Computed values

PBEsol run on silicon (Si) (Fd-3m), ordered substitutional alloy with C occupying 1/16 of the Si sites, electrically neutral F-43m cell of Si15C, shear loading along [11-2] on (111), fully relaxed apart from the imposed shear finished: true shear stress at a shear strain of 1.4% = 0.71 GPa, true shear stress at a shear strain of 3.5% = 1.74 GPa, true shear stress at a shear strain of 7% = 3.26 GPa, true shear stress at a shear strain of 10.5% = 4.30 GPa, true shear stress at a shear strain of 14% = 5.10 GPa, true shear stress at a shear strain of 17.5% = 5.66 GPa